Simulation summary

(10-10)-oriented wurtzite magnesium sulfide surface (space group P63mc, #186), slab thickness = 10.5 Å
functional: LAK
conduction band minimum below the vacuum level: 2.64 eV